DFT results

Neutral antisite molybdenum on the tungsten sublattice (Mo_W) in WMoSSe3 in P3m1, No. 156 (24 atoms per supercell, pure elements as reference) was studied in rev-vdW-DF2, where its formation enthalpy equals -0.41 eV. A neutral Se-on-W antisite (site 1 of 3) in W3MoSSe7 in P3m1 (36-atom cell, from the pure elements) was studied in PET-OMat-S (machine-learned potential) (remark: doubtful: it includes the strain energy of another functional's geometry), where its formation enthalpy equals 4.82 eV. Within PBE+D3(BJ), a neutral vacancy on the gallium sublattice (V_Ga) in In3GaSe3S in P3m1, No. 156 (32 atoms per supercell, pure elements as reference) is found to have a formation enthalpy of 2.19 eV. A neutral vacancy on the selenium sublattice (V_Se) (site 1 of 3) in a sheet of TaSn2S3Se3 (27 atoms per supercell, pure elements as reference) was studied in r2SCAN meta-GGA (remark: doubtful: it includes the strain energy of another functional's geometry), where its formation enthalpy equals 1.49 eV. Neutral antisite carbon on the aluminum sublattice (C_Al) in T2-MgAl2C2 (30 atoms per supercell, pure elements as reference) was studied in PET-OMat-S (machine-learned potential), where its formation enthalpy equals 3.69 eV. Within MACE-MPA-0 (machine-learned potential), a neutral vacancy on the selenium sublattice (V_Se) (next to 1 Bi and 2 In) in a sheet of BiInSe3 (20 atoms per supercell, pure elements as reference) is found to have a formation enthalpy of 1.50 eV. Within DFT (PBEsol), neutral antisite sodium on the nickel sublattice (Na_Ni) in Na2NiO2 in P-3m1, No. 164 (35 atoms per supercell, pure elements as reference) is found to have a formation enthalpy of -0.91 eV. Within MACE-MPA-0 (machine-learned potential), a neutral vacancy on the tantalum sublattice (V_Ta) (site 1 of 4) in Ta4C3 in R3m, No. 160 (28-atom supercell, C-rich conditions) is found to have a formation enthalpy of 3.24 eV.